Relaxed structures from a DFT study of an SnS-type monolayer of PbGeSSe (Ge and S above, Pb and Se below)

They can include metastable forms, forms that only their symmetry keeps from distorting, and reference structures, such as a clean host or a free molecule. Many lattices were held, and may come from another functional.

A free-standing sheet (1 Ge, 1 Pb, 1 S and 1 Se atoms), loosely relaxed in r2SCAN+rVV10 with the lattice free:
4
Lattice="4.5506 0 0 0 3.9573 0 0 0 17" pbc="T T F"
Pb 2.569 1.979 7.07
Se 0.082 0 7.38
S 2.143 1.979 9.693
Ge 0.583 0 9.857

A free-standing sheet (1 Ge, 1 Pb, 1 S and 1 Se atoms), relaxed in r2SCAN+rVV10 with the lattice free:
4
Lattice="4.5813 0 0 0 3.9369 0 0 0 17" pbc="T T F"
Pb 2.604 1.968 7.102
Se 0.077 0 7.42
S 2.144 1.968 9.722
Ge 0.589 0 9.9

A free-standing sheet (1 Ge, 1 Pb, 1 S and 1 Se atoms), relaxed in r2SCAN+rVV10:
4
Lattice="4.5813 0 0 0 3.9369 0 0 0 17" pbc="T T F"
Pb 2.499 1.968 7.188
Se 0.208 0 7.353
Ge 0.208 0 9.809
S 2.499 1.968 9.791

A free-standing sheet (1 Ge, 1 Pb, 1 S and 1 Se atoms), relaxed in r2SCAN+rVV10:
4
Lattice="4.5813 0 0 0 3.9369 0 0 0 17" pbc="T T F"
Pb 2.604 1.968 7.101
Se 0.077 0 7.419
S 2.145 1.968 9.721
Ge 0.589 0 9.899

A free-standing sheet (1 Ge, 1 Pb, 1 S and 1 Se atoms), relaxed in r2SCAN+rVV10:
4
Lattice="4.5813 0 0 0 3.9369 0 0 0 17" pbc="T T F"
Se 1.042 0 6.852
Pb 2.835 1.968 7.758
Ge 0.162 0 9.291
S 1.376 1.968 10.1

A free-standing sheet (1 Ge, 1 Pb, 1 S and 1 Se atoms), relaxed in r2SCAN+rVV10 with the lattice free:
4
Lattice="4.1631 0 0 0 4.1631 0 0 0 17" pbc="T T F"
Pb 2.271 2.082 7.128
Se 0.189 0 7.388
S 2.271 2.082 9.767
Ge 0.189 0 9.857

A free-standing sheet (1 Ge, 1 Pb, 1 S and 1 Se atoms), relaxed in r2SCAN+rVV10 with the lattice free:
4
Lattice="4.234 0.0214 0 0.0214 4.234 0 0 0 17" pbc="T T F"
Pb 2.329 2.137 7.123
Se 0.151 4.172 7.386
S 2.123 1.932 9.76
Ge 0.443 0.252 9.871

A free-standing sheet (1 Ge, 1 Pb, 1 S and 1 Se atoms), relaxed in r2SCAN+rVV10:
4
Lattice="4.5813 0 0 0 3.9369 0 0 0 17" pbc="T T F"
Pb 2.499 1.972 7.16
Se 0.208 3.88 7.384
Ge 0.208 0.33 9.837
S 2.499 1.693 9.76

A free-standing sheet (1 Ge, 1 Pb, 1 S and 1 Se atoms), relaxed in r2SCAN+rVV10 while held at one point of the path of reversal:
4
Lattice="4.5813 0 0 0 3.9369 0 0 0 17" pbc="T T F"
Pb 2.381 1.968 7.162
Se 0.207 0 7.363
Ge 0.418 0 9.832
S 2.408 1.968 9.784

A free-standing sheet (1 Ge, 1 Pb, 1 S and 1 Se atoms), relaxed in r2SCAN+rVV10 while held at one point of the path of reversal:
4
Lattice="4.5813 0 0 0 3.9369 0 0 0 17" pbc="T T F"
Pb 2.441 1.958 7.14
Se 0.192 0.044 7.354
S 2.396 2.207 9.754
Ge 0.385 3.665 9.821

A free-standing sheet (1 Ge, 1 Pb, 1 S and 1 Se atoms), relaxed in r2SCAN+rVV10:
4
Lattice="4.5813 0 0 0 3.9369 0 0 0 17" pbc="T T F"
Pb 2.396 1.968 7.1
Se 0.343 0 7.42
S 2.852 1.968 9.72
Ge 4.405 0 9.9

A free-standing sheet (1 Ge, 1 Pb, 1 S and 1 Se atoms), relaxed in r2SCAN with the lattice free:
4
Lattice="4.6639 0 0 0 3.9391 0 0 0 17" pbc="T T F"
Pb 2.684 1.97 7.078
Se 0.067 0 7.379
S 2.156 1.97 9.686
Ge 0.605 0 9.857

A free-standing sheet (1 Ge, 1 Pb, 1 S and 1 Se atoms), relaxed in r2SCAN:
4
Lattice="4.6639 0 0 0 3.9391 0 0 0 17" pbc="T T F"
Pb 2.544 1.97 7.202
Se 0.212 0 7.341
Ge 0.212 0 9.792
S 2.544 1.97 9.796

A free-standing sheet (1 Ge, 1 Pb, 1 S and 1 Se atoms), relaxed in r2SCAN:
4
Lattice="4.6639 0 0 0 3.9391 0 0 0 17" pbc="T T F"
Pb 2.685 1.97 7.107
Se 0.066 0 7.415
S 2.156 1.97 9.716
Ge 0.606 0 9.893

A free-standing sheet (1 Ge, 1 Pb, 1 S and 1 Se atoms), relaxed in r2SCAN:
4
Lattice="4.6639 0 0 0 3.9391 0 0 0 17" pbc="T T F"
Se 1.082 0 6.857
Pb 2.87 1.97 7.778
Ge 0.176 0 9.27
S 1.385 1.97 10.095

A free-standing sheet (1 Ge, 1 Pb, 1 S and 1 Se atoms), relaxed in r2SCAN with the lattice free:
4
Lattice="4.1844 0 0 0 4.1844 0 0 0 17" pbc="T T F"
Pb 2.282 2.092 7.137
Se 0.19 0 7.375
Ge 0.19 0 9.846
S 2.282 2.092 9.772

A free-standing sheet (1 Ge, 1 Pb, 1 S and 1 Se atoms), relaxed in r2SCAN with the lattice free:
4
Lattice="4.264 0.022 0 0.022 4.264 0 0 0 17" pbc="T T F"
Pb 2.354 2.161 7.133
Se 0.154 4.203 7.373
S 2.125 1.932 9.764
Ge 0.45 0.257 9.86

A free-standing sheet (1 Ge, 1 Pb, 1 S and 1 Se atoms), relaxed in r2SCAN:
4
Lattice="4.6639 0 0 0 3.9391 0 0 0 17" pbc="T T F"
Pb 2.544 1.982 7.181
Se 0.212 3.89 7.368
Ge 0.212 0.344 9.814
S 2.544 1.663 9.767

A free-standing sheet (1 Ge, 1 Pb, 1 S and 1 Se atoms), relaxed in r2SCAN while held at one point of the path of reversal:
4
Lattice="4.6639 0 0 0 3.9391 0 0 0 17" pbc="T T F"
Pb 2.324 1.97 7.15
Se 0.227 0 7.368
Ge 0.483 0 9.838
S 2.478 1.97 9.774

A free-standing sheet (1 Ge, 1 Pb, 1 S and 1 Se atoms), relaxed in r2SCAN while held at one point of the path of reversal:
4
Lattice="4.6639 0 0 0 3.9391 0 0 0 17" pbc="T T F"
Pb 2.399 1.958 7.146
Se 0.218 0.035 7.351
S 2.46 2.235 9.756
Ge 0.435 3.651 9.819

A free-standing sheet (1 Ge, 1 Pb, 1 S and 1 Se atoms), relaxed in r2SCAN:
4
Lattice="4.6639 0 0 0 3.9391 0 0 0 17" pbc="T T F"
Pb 2.406 1.97 7.107
Se 0.359 0 7.415
S 2.931 1.97 9.716
Ge 4.48 0 9.893

A free-standing sheet (1 Ge, 1 Pb, 1 S and 1 Se atoms), relaxed in PBEsol with the lattice free:
4
Lattice="4.4235 0 0 0 3.9868 0 0 0 17" pbc="T T F"
Pb 2.456 1.993 7.121
Se 0.113 0 7.313
Ge 0.545 0 9.815
S 2.113 1.993 9.751

A free-standing sheet (1 Ge, 1 Pb, 1 S and 1 Se atoms), relaxed in PBEsol:
4
Lattice="4.4235 0 0 0 3.9868 0 0 0 17" pbc="T T F"
Pb 2.413 1.993 7.211
Se 0.201 0 7.306
Ge 0.201 0 9.785
S 2.413 1.993 9.825

A free-standing sheet (1 Ge, 1 Pb, 1 S and 1 Se atoms), relaxed in PBEsol:
4
Lattice="4.4235 0 0 0 3.9868 0 0 0 17" pbc="T T F"
Pb 2.457 1.993 7.153
Se 0.113 0 7.345
Ge 0.544 0 9.846
S 2.113 1.993 9.783

A free-standing sheet (1 Ge, 1 Pb, 1 S and 1 Se atoms), relaxed in PBEsol:
4
Lattice="4.4235 0 0 0 3.9868 0 0 0 17" pbc="T T F"
Se 0.997 0 6.843
Pb 2.76 1.993 7.755
Ge 0.136 0 9.303
S 1.334 1.993 10.099

A free-standing sheet (1 Ge, 1 Pb, 1 S and 1 Se atoms), relaxed in PBEsol with the lattice free:
4
Lattice="4.1327 0 0 0 4.1327 0 0 0 17" pbc="T T F"
Pb 2.254 2.066 7.176
Se 0.188 0 7.325
Ge 0.188 0 9.814
S 2.254 2.066 9.812

A free-standing sheet (1 Ge, 1 Pb, 1 S and 1 Se atoms), relaxed in PBEsol with the lattice free:
4
Lattice="4.1919 0.0298 0 0.0298 4.1919 0 0 0 17" pbc="T T F"
Pb 2.308 2.119 7.166
Se 0.17 4.143 7.327
Ge 0.416 0.226 9.83
S 2.12 1.931 9.804

A free-standing sheet (1 Ge, 1 Pb, 1 S and 1 Se atoms), relaxed in PBEsol:
4
Lattice="4.4235 0 0 0 3.9868 0 0 0 17" pbc="T T F"
Pb 2.413 1.995 7.187
Se 0.201 3.935 7.328
Ge 0.201 0.298 9.81
S 2.413 1.744 9.803

A free-standing sheet (1 Ge, 1 Pb, 1 S and 1 Se atoms), relaxed in PBEsol while held at one point of the path of reversal:
4
Lattice="4.4235 0 0 0 3.9868 0 0 0 17" pbc="T T F"
Pb 2.416 1.993 7.198
Se 0.181 0 7.308
Ge 0.365 0 9.799
S 2.266 1.993 9.821

A free-standing sheet (1 Ge, 1 Pb, 1 S and 1 Se atoms), relaxed in PBEsol while held at one point of the path of reversal:
4
Lattice="4.4235 0 0 0 3.9868 0 0 0 17" pbc="T T F"
Pb 2.421 1.99 7.168
Se 0.172 0.038 7.297
S 2.269 2.18 9.793
Ge 0.366 3.765 9.791

A free-standing sheet (1 Ge, 1 Pb, 1 S and 1 Se atoms), relaxed in PBEsol:
4
Lattice="4.4235 0 0 0 3.9868 0 0 0 17" pbc="T T F"
Pb 2.369 1.993 7.153
Se 0.289 0 7.344
Ge 4.281 0 9.846
S 2.712 1.993 9.783

A free-standing sheet (1 Ge, 1 Pb, 1 S and 1 Se atoms), relaxed in LDA with the lattice free:
4
Lattice="4.358 0 0 0 3.9522 0 0 0 17" pbc="T T F"
Pb 2.413 1.976 7.107
Se 0.108 0 7.34
S 2.099 1.976 9.73
Ge 0.531 0 9.823

A free-standing sheet (1 Ge, 1 Pb, 1 S and 1 Se atoms), relaxed in LDA:
4
Lattice="4.358 0 0 0 3.9522 0 0 0 17" pbc="T T F"
Pb 2.377 1.976 7.201
Se 0.198 0 7.333
Ge 0.198 0 9.798
S 2.377 1.976 9.808

A free-standing sheet (1 Ge, 1 Pb, 1 S and 1 Se atoms), relaxed in LDA:
4
Lattice="4.358 0 0 0 3.9522 0 0 0 17" pbc="T T F"
Pb 2.413 1.976 7.142
Se 0.108 0 7.375
S 2.099 1.976 9.765
Ge 0.531 0 9.858

A free-standing sheet (1 Ge, 1 Pb, 1 S and 1 Se atoms), relaxed in LDA:
4
Lattice="4.358 0 0 0 3.9522 0 0 0 17" pbc="T T F"
Se 0.97 0 6.856
Pb 2.735 1.976 7.744
Ge 0.118 0 9.315
S 1.327 1.976 10.085

A free-standing sheet (1 Ge, 1 Pb, 1 S and 1 Se atoms), relaxed in LDA with the lattice free:
4
Lattice="4.0918 0 0 0 4.0918 0 0 0 17" pbc="T T F"
Pb 2.232 2.046 7.163
Se 0.186 0 7.357
Ge 0.186 0 9.828
S 2.232 2.046 9.792

A free-standing sheet (1 Ge, 1 Pb, 1 S and 1 Se atoms), relaxed in LDA with the lattice free:
4
Lattice="4.1432 0.0278 0 0.0278 4.1432 0 0 0 17" pbc="T T F"
Pb 2.278 2.091 7.156
Se 0.162 4.091 7.357
Ge 0.405 0.218 9.841
S 2.107 1.92 9.786

A free-standing sheet (1 Ge, 1 Pb, 1 S and 1 Se atoms), relaxed in LDA:
4
Lattice="4.358 0 0 0 3.9522 0 0 0 17" pbc="T T F"
Pb 2.377 1.975 7.175
Se 0.198 3.894 7.356
Ge 0.198 0.287 9.823
S 2.377 1.749 9.786

A free-standing sheet (1 Ge, 1 Pb, 1 S and 1 Se atoms), relaxed in LDA while held at one point of the path of reversal:
4
Lattice="4.358 0 0 0 3.9522 0 0 0 17" pbc="T T F"
Pb 2.393 1.976 7.19
Se 0.178 0 7.334
Ge 0.355 0 9.81
S 2.224 1.976 9.806

A free-standing sheet (1 Ge, 1 Pb, 1 S and 1 Se atoms), relaxed in LDA while held at one point of the path of reversal:
4
Lattice="4.358 0 0 0 3.9522 0 0 0 17" pbc="T T F"
Pb 2.391 1.977 7.157
Se 0.167 0.042 7.323
S 2.232 2.137 9.776
Ge 0.359 3.749 9.801

A free-standing sheet (1 Ge, 1 Pb, 1 S and 1 Se atoms), relaxed in LDA:
4
Lattice="4.358 0 0 0 3.9522 0 0 0 17" pbc="T T F"
Pb 2.341 1.976 7.142
Se 0.288 0 7.375
S 2.656 1.976 9.765
Ge 4.223 0 9.858

A free-standing sheet (4 Ge, 4 Pb, 4 S and 4 Se atoms), loosely relaxed in r2SCAN+rVV10:
16
Lattice="9.1626 0 0 0 7.8739 0 0 0 17" pbc="T T F"
Pb 2.559 1.955 7.178
Pb 7.26 2.077 7.184
Pb 7.14 5.892 7.177
Pb 2.679 6.014 7.184
Se 5.085 0.13 7.299
Se 4.726 3.907 7.277
Se 0.504 4.067 7.299
Se 0.145 7.843 7.277
Ge 0.218 0.33 9.814
S 2.1 1.885 9.817
S 7.719 2.139 9.824
Ge 0.437 3.696 9.832
Ge 4.799 4.266 9.813
S 6.681 5.821 9.817
S 3.138 6.075 9.824
Ge 5.018 7.633 9.832

A free-standing sheet (4 Ge, 4 Pb, 4 S and 4 Se atoms), loosely relaxed in r2SCAN+rVV10:
16
Lattice="9.1626 0 0 0 7.8739 0 0 0 17" pbc="T T F"
Pb 2.446 1.941 7.095
Pb 7.006 1.881 7.093
Pb 2.425 5.818 7.093
Pb 7.028 5.878 7.094
Se 0.229 3.875 7.417
Se 4.638 3.886 7.415
Se 0.056 7.823 7.415
Se 4.81 7.812 7.417
S 2.438 1.662 9.73
S 7.007 2.164 9.729
S 7.019 5.599 9.73
S 2.427 6.101 9.729
Ge 5.283 3.887 9.897
Ge 8.742 3.876 9.9
Ge 0.702 7.823 9.898
Ge 4.162 7.813 9.9
